Q: What does optB86b-vdW give for monolayer α-In2Se3 (tetrahedral side down) atop monolayer α-In2Se3 (tetrahedral side up) in the AcBbA BcCaB arrangement (under a normal load of 4 GPa, stacking sequence read from the bottom, uppercase = anion) (remark: not checked against measurements; a layer's own planes slip at some shifts, so it may keep its form only by symmetry)?
A: The valence band maximum relative to the vacuum above is -6.521 eV and the conduction band minimum relative to the vacuum above is -6.000 eV.

Task: estimate the ωB97M-V/SMD//B3LYP-D4 with 12 explicit outer waters plus a DLPNO-CCSD(T) correction found without them result for the aqueous equilibrium [TaF2(OH)4]⁻ ⇌ [TaOF2(OH)3]²⁻ + H⁺ (remark: the same calculation in ωB97M-V/SMD missed its lab check; the method's mean absolute error on like measurements is 1.9 log units).
Answer: pKa at 25 °C 4.1

Task: estimate the rev-vdW-DF2 result for CpH adsorbed on Si-terminated MnP-type RhSi(011) (axes b < a < c).
Answer: shortest bond from adsorbate C to surface Rh 2.41 Å, shortest bond from adsorbate C to surface Si 1.93 Å and longest C-C bond length within the adsorbate 1.56 Å

Q: What does PBEsol ΔSCF on r²SCAN+rVV10 geometries give for an F atom (bonded to 2 Al of the surface) of reacted NF3 (split into NO (with O from the slab, with no bond to the surface) and 3 × F (on Al)) on a-Al2O3 (7.2 F/nm²) (surface coverage 0.90 nm⁻²) (remark: its lab check passed, but had no case like this; one small patch, and a learned potential made the glass; the surface is metastable, as it has a lower form; other products may be lower)?
A: The core-level F 1s binding energy (from the vacuum level of the adsorbate-free surface, calibrated to one measured line) is 693.19 eV.

Task: estimate the HSE06 on r²SCAN+rVV10 geometries result for Pca21-phase HfO2 doped with 6.25% Gd and 3.12% Si (cation-site basis) and containing 1.56% compensating O vacancies (O-site basis) (σ = 0, Hf29Gd2SiO63 SQS (one configuration), homogeneous P reversal through Pbcm, O anions traversing the metal planes) (remark: not checked against measurements).
Answer: switching barrier 175.9 meV per formula unit

Q: What does r²SCAN+rVV10 give for Pca21-phase ZrO2 doped with 3.12% Gd and 3.12% Sc (cation-site basis) and containing 1.56% compensating O vacancies (O-site basis) (zero external stress, one Zr30GdScO63 SQS supercell, one domain, index 1 for the long axis and 3 for the polar axis, pointing along P relative to fluorite) (remark: not checked against measurements)?
A: The elastic constant C11 is 359 GPa, the elastic constant C22 is 375 GPa, the elastic constant C33 is 371 GPa, the elastic constant C23 is 127 GPa, the elastic constant C13 is 112 GPa and the elastic constant C12 is 145 GPa.

Q: What does ωB97M-V//ωB97X-D3(BJ) give for the gas-phase dissociative ionization e⁻ + Ge(NHMe)4 → Ge(NHMe)3 + NHMe⁺ (rearranged) + 2 e⁻ (remark: not checked against measurements)?
A: The thermochemical threshold energy at 0 K is 9.37 eV.

Q: What does ωB97M-V//ωB97X-D3(BJ) give for the gas-phase dissociation AsO2I⁻ → AsO2 + I⁻ (remark: not checked against measurements)?
A: The dissociation energy at 0 K is 1.59 eV.

Q: What does RPBE on rescaled r²SCAN geometries (VASP) give for substitutional Ga on the Au site at the (111) intrinsic stacking fault in gold (space group Fm-3m) (remark: not checked against measurements)?
A: The segregation energy (on the site nearest the fault plane, negative if bound) is -0.034 eV.

Q: What does LC-ωPBE-D3(BJ)/SMD//B3LYP-D4 give for the splitting of the germanium model compound GeHF2-GeH3 at the Ge-Ge bond by the HF2⁻ anion in water (3 additional explicit waters, etchant concentration 1 mol/L, associative mechanism, alternative to the lowest-energy path located) (remark: this method missed its lab check; rough, as a constrained structure stands in for a saddle; ωB97M-V's barriers for Ge and SiGe are far above those from measured etch rates)?
A: The Gibbs energy barrier at 25 °C (largest rise from the reactants or any minimum reached first) is 161.6 kJ/mol.

Q: What does r²SCAN+rVV10 give for a single Ru adatom on bare MgO(100) (remark: this method missed its lab check on metal adatoms)?
A: The adsorption energy from the free atom (negative if bound) is -1.332 eV.

Q: What does scalar-relativistic Hartree-Fock give for the F–Fe pair (neutral atoms, isolated) (lowest state found, referenced to the free atoms) (remark: not checked against measurements)?
A: The interaction energy (0.125 Å apart) is 11320.8 eV, the interaction energy (0.15 Å apart) is 8190.0 eV, the interaction energy (0.2 Å apart) is 4649.1 eV, the interaction energy (0.25 Å apart) is 2884.2 eV, the interaction energy (0.3 Å apart) is 1925.1 eV and the interaction energy (0.35 Å apart) is 1348.7 eV.

Task: estimate the HSE06 on r²SCAN+rVV10 geometries result for Y-doped rocksalt AlN with 33.3% of the cation sites substituted (zero pressure, one Al32Y16N48 SQS) (remark: not checked against measurements).
Answer: highest filled level relative to the wurtzite phase's (aligned at the anions) 0.65 eV and lowest empty level relative to the wurtzite phase's (aligned at the anions) -0.37 eV

Q: What does HSE06 give for an O vacancy with added NH near the interface of Si4O5N2 on Si(001) (0.3 Å into the amorphous Si4O5N2 from interface 1) (remark: one site in one model)?
A: The net spin moment (charge state 0) is 0.00 μB.

Task: estimate the r²SCAN+rVV10 result for the tetragonal polymorph of ZrO2 (P42/nmc) (coherent with the (011) plane of the polar phase at +2% biaxial strain, in its own most stable orientation) (remark: this method missed its lab check; linear only in small fields; functionals disagree widely).
Answer: mean static permittivity (at fixed strain) 84.3, static permittivity normal to the film (at fixed strain, with its fourfold axis in the film's plane) 45.9, lowest principal static permittivity (at fixed strain) 17.5, middle principal static permittivity (at fixed strain) 45.9 and highest principal static permittivity (at fixed strain) 189.4

Task: estimate the r2SCAN result for a Ga atom (bonded to 4 O; 3.99 Å from the defect) at interstitial H (charge -1; as H on metal; nearest metals Ga at 1.6 Å, Ga at 1.9 Å, Ga at 2.6 Å, Zn at 2.7 Å and Zn at 3.2 Å) in amorphous GaZnO_x (Ga/Zn = 2/1) (remark: such values missed their lab check; a learned potential made the glass; usually not the lowest form at this charge).
Answer: quadrupole coupling C_Q of ⁷¹Ga -13.8 MHz and field-gradient asymmetry η 0.50

Task: estimate the r²SCAN with semicore states result for the 24 Zn atoms in low-density a-InGaZnO4 model with ρ = 5.53 g·cm⁻³ (defect-free quenched configuration #5) (remark: such values missed their lab check; a learned potential made the glass).
Answer: mean size of the quadrupole coupling C_Q of ⁶⁷Zn (over all) 25.7 MHz, mean size of the quadrupole coupling C_Q of ⁶⁷Zn (over the 16 bonded to 4 O) 24.3 MHz and mean size of the quadrupole coupling C_Q of ⁶⁷Zn (over the 6 bonded to 5 O) 23.2 MHz

Task: estimate the RPBE result for 4-atom Pt cluster on the unpassivated (001) surface of β-Mo2N-type tetragonal W2N (lowest-energy geometry found, no chemical reaction with the support) (remark: the same calculation in r2SCAN+rVV10 missed its lab check; rests on an intact structure that is metastable against reacting with the surface; the surface is metastable, as it has a lower form).
Answer: binding energy per atom against isolated adatoms (positive if bound) -0.27 eV, energy to detach one atom as an isolated adatom -0.03 eV, energy per atom relative to the bulk metal -0.44 eV and binding energy per atom against free atoms (positive if bound) 5.27 eV

Q: What does DD-PBE0 give for hydrogen interstitial (H_i) in amorphous Ga-Zn oxide with Ga:Zn = 1:1 (remark: a learned potential made the glass; not checked against measurements)?
A: The standard deviation over samples of the transition level (+1/-1, between each charge's most stable site, counting only the hydride at -1) is 0.16 eV and the standard deviation over samples of the transition level (+1/-1, between each charge's most stable site) is 0.15 eV.

Task: estimate the ωB97M-V/C-PCM//B3LYP-D4 result for the aqueous cleavage of the Hf-O bond of Hf(OH)3-OAl(OH)2(H2O) (a cluster model of doped or mixed HfO2) by HCl (with 3 extra waters treated explicitly, 1 mol L⁻¹ preassembled etchant, metal first coordinates the incoming group) (remark: this method missed its lab check; the metal has fewer neighbors than in many solids, so may react far more easily than its film; the metal may hold too few waters; ωB97M-V's barriers on metals are below measured ones; forms with a further bridge, which can be much lower, were left out).
Answer: Gibbs energy barrier at 25 °C (largest rise from the reactants or any minimum reached first) 59.9 kJ/mol and log10 of the Eyring rate per bond in s⁻¹ (25 °C, 1 mol/L of preassociated etchant) 2.3

Task: estimate the DD-r²SCAN result for H_i–H_i in monoclinic hafnium(IV) oxide (total spin moment of 0 μB in the 0 charge state and 1 μB in the -1 charge state) (remark: one charge is never the lowest (negative U); such values missed their lab check).
Answer: relaxation energy (charge 0, from the geometry of charge -1) 1.66 eV

Task: estimate the RPBE on rescaled r²SCAN geometries result for an isolated 2.45 nm thick (111) slab of cobalt disilicide (space group Fm-3m) (24-atomic-layer slab, Si-terminated on both sides, unrelaxed spacing of 0.77 Å to the subsurface Co layer).
Answer: density of states at the Fermi level 0.477 states/(eV atom)

Task: estimate the ωB97M-V/SMD//B3LYP-D4 with 12 explicit outer waters result for [Sn(C2H3N3)(OH)(H2O)2]+ in water (seesaw, singlet, ligand bound by 1 ring N, protonated at ring N; ligand, in any protonation state: 1,2,4-triazole).
Answer: total intrinsic atomic orbital charge on the outer waters 0.08 e

Task: estimate the RPBE ΔSCF on r²SCAN+rVV10 geometries result for a C atom (bonded to H and 2 N, and to Mo of the surface) of intact adsorbed imidazole on bare Mo(110) (coverage 0.89 per nm²) (remark: not checked against measurements).
Answer: core-level C 1s binding-energy shift (relative to C bonded to H and 2 N in gaseous imidazole, after adding the adsorbate-free surface's work function) -2.14 eV